Computed values

We ran r²SCAN on triclinic Cs$_3$Al$_3$OSe$_5$ (P$\bar{1}$) and found that its cell volume per atom is 33.2 Å³/atom.
When tetragonal Li$_5$Si$_3$B$_{12}$ (I$\bar{4}$m2) is calculated with r²SCAN, the net spin moment is 0.00 μB/atom.
We ran r²SCAN on Al2TiO5 (C2/m) and found that its formation energy per atom is -3.14 eV/atom. When Al2TiO5 (Cmcm) is measured, the formation enthalpy is -2625.5 kJ/mol (298 K).
When Cs8SnSb4 (Fd-3m) is calculated with r²SCAN, the bulk modulus B is 10 GPa.